Calculations on the (10-10) surface plane of hexagonal Al₂Fe₆B (P-62m, hexagonal) (outermost layer Fe, subsurface Al) with r²SCAN yield a tensile surface stress averaged over directions of 2.3 N/m.

With r2SCAN+rVV10, we obtain for the (100) surface plane of zinc-blende mercury telluride (outermost layer a half-occupied layer of Hg, subsurface Te) a tensile surface stress averaged over directions of 0.4 N/m.

With r²SCAN, we obtain for the (111) surface plane of triclinic Li₃KGeO₄ (P-1, triclinic) (outermost layer 2 Li, subsurface Li) a tensile surface stress averaged over directions of 0.5 N/m.

With r²SCAN, we obtain for the (100) surface plane of orthorhombic ReTm₂B₆ (Pbam, orthorhombic) (outermost layer B, subsurface a half-occupied layer of B and Tm) a tensile surface stress averaged over directions of 1.3 N/m.

Calculations on the (001) surface of DyCuAs2 (P4/nmm) (ending in half a plane of As over Dy) with r²SCAN yield a tensile surface stress averaged over directions of -0.2 N/m.

With r²SCAN, we obtain for the (0001) surface plane of Fe₂Mo Laves phase (P6₃/mmc, hexagonal) (outermost layer a half-occupied layer of Fe, subsurface Mo) a tensile surface stress averaged over directions of 0.1 N/m.

With r²SCAN, we obtain for the (001) surface plane of tetragonal WSc₂O₆ (P4₂/mnm, tetragonal) (outermost layer Sc, subsurface 2 O) a tensile surface stress averaged over directions of 1.0 N/m.

With r²SCAN, we obtain for the (101) surface plane of tetragonal Cu₂DyGe₂ (I4/mmm, tetragonal) (outermost layer a half-occupied layer of Dy, subsurface Cu) a tensile surface stress averaged over directions of 0.7 N/m.

Calculations on the (011) surface plane of triclinic Y₂CuS₂O₁₄Te₂ (P-1, triclinic) (outermost layer a half-occupied layer of O, subsurface a half-occupied layer of S₂O₂, O, a half-occupied layer of O and Y) with r²SCAN yield a tensile surface stress averaged over directions of 0.5 N/m.

With r²SCAN, we obtain for the (001) surface plane of orthorhombic Sn₃Pd (Cmce, orthorhombic) (outermost layer a half-occupied layer of Pd, subsurface 3 Sn) a tensile surface stress averaged over directions of 0.5 N/m.

With r²SCAN, we obtain for the (100) surface plane of tetragonal Cu₂Pd₃Co (P4/mmm, tetragonal) (outermost layer a half-occupied layer of Pd, subsurface CoCu₂) a tensile surface stress averaged over directions of 1.5 N/m.

With r²SCAN, we obtain for the (101) surface plane of tetragonal Mn₂NdSi₂ (I4/mmm, tetragonal) (outermost layer a half-occupied layer of Nd, subsurface Mn) a tensile surface stress averaged over directions of 0.2 N/m.

With r²SCAN, we obtain for the (10-10) surface plane of hexagonal Sc₃As₂Te (P6₃/mmc, hexagonal) (outermost layer 0.5 Te (out of ScTe), subsurface Sc (out of ScAs), As (out of ScAs), ScTe₀.₅ (out of ScTe) and ScAs) a tensile surface stress averaged over directions of 1.3 N/m.

Calculations on the (11-20) surface plane of Chevrel phase Mo₆CaS₈ (outermost layer S, subsurface S) with r²SCAN yield a tensile surface stress averaged over directions of 0.9 N/m.

With r²SCAN, we obtain for the (111) surface of Cr3Pt (Pm-3n) (ending in half a plane of Pt over 3 Cr) a tensile surface stress averaged over directions of 0.2 N/m.

With r²SCAN, we obtain for the (10-11) surface plane of hexagonal Pt₄PrB (P6/mmm, hexagonal) (outermost layer a half-occupied layer of Pr, subsurface B) a tensile surface stress averaged over directions of 1.0 N/m.

Calculations on the (01-12) surface plane of rhombohedral Sn₄AuNi₂ (R-3m, rhombohedral) (outermost layer Sn, subsurface NiSn) with r²SCAN yield a tensile surface stress averaged over directions of 0.9 N/m.

Calculations on the (010) surface of ScPSe2S2 (P-1) (ending in Se over S) with r2SCAN+rVV10 yield a tensile surface stress averaged over directions of 0.3 N/m.

Calculations on the (11-1) surface plane of monoclinic Nb₂ScO₆ (P2₁/c, monoclinic) (outermost layer 3 O, subsurface Sc₂Nb₄O₆) with r²SCAN yield a tensile surface stress averaged over directions of 2.7 N/m.

Calculations on the (010) surface plane of triclinic CuBaP₂O₇ (P-1, triclinic) (outermost layer 2 O, subsurface Cu) with r²SCAN yield a tensile surface stress averaged over directions of 0.4 N/m.

Calculations on the (11-20) surface plane of rhombohedral CuSiAsS (R3m, rhombohedral) (outermost layer CuSiAsS, subsurface CuSiAsS) with r²SCAN yield a tensile surface stress averaged over directions of 1.0 N/m.

Calculations on the (10-2) surface plane of niobium trisulfide-I (P-1, triclinic) (outermost layer S, subsurface a half-occupied layer of S, S, S, a half-occupied layer of Nb, S, S, S, a half-occupied layer of S and S) with r2SCAN+rVV10 yield a tensile surface stress averaged over directions of 0.5 N/m.

With r²SCAN, we obtain for the (01-12) surface plane of rhombohedral Os₂Ba₆ON₆ (R-3, rhombohedral) (outermost layer a half-occupied layer of O, subsurface 2 Ba) a tensile surface stress averaged over directions of -0.9 N/m.

With r2SCAN+rVV10, we obtain for the (101) surface of Cd2Zn2TeSe3 (C2) (ending in ZnSe over Cd2TeSe) a tensile surface stress averaged over directions of 0.3 N/m.

Calculations on the (001) surface plane of tetragonal Sn₂La₄O (I4/mmm, tetragonal) (outermost layer La, subsurface Sn) with r²SCAN yield a tensile surface stress averaged over directions of 1.6 N/m.

With r²SCAN, we obtain for the (010) surface plane of monoclinic Mo₂V₅ (C2/m, monoclinic) (outermost layer Mo2V5, subsurface Mo2V5) a tensile surface stress averaged over directions of 3.2 N/m.

With r2SCAN+rVV10, we obtain for the (010) surface plane of orthorhombic BeCdTe₂ (Pmc2₁, orthorhombic) (outermost layer Cd, subsurface Te) a tensile surface stress averaged over directions of 0.1 N/m.

With r²SCAN, we obtain for the (10-11) surface plane of rhombohedral TaZrC₂ (R-3m, rhombohedral) (outermost layer a half-occupied layer of Zr, subsurface C) a tensile surface stress averaged over directions of 0.8 N/m.

With r²SCAN, we obtain for the (20-1) surface plane of monoclinic NbO₂ (niobium dioxide) (C2/m, monoclinic) (outermost layer O, subsurface Nb and O) a tensile surface stress averaged over directions of 2.1 N/m.

With r²SCAN, we obtain for the (21-30) surface plane of hexagonal CuSCN (copper(I) thiocyanate) (P6₃mc, hexagonal) (outermost layer CuSCN, subsurface CuSCN) a tensile surface stress averaged over directions of -0.3 N/m.

Calculations on the (114) surface plane of D023 titanium trialuminide (outermost layer TiAl₃, subsurface TiAl₃) with r²SCAN yield a tensile surface stress averaged over directions of 2.3 N/m.

With r²SCAN, we obtain for the (001) surface plane of monoclinic FeSiB (C2/m, monoclinic) (outermost layer Si, subsurface Fe) a tensile surface stress averaged over directions of 0.9 N/m.